* Li2CaLa3Co3Cu3 (C2): PBEsol (remark: doubtful: the cell and its end members may not have kept one structure) E_mix (ref. CaLaCoCu and LiLaCoCu, both Amm2) 8.353 meV/atom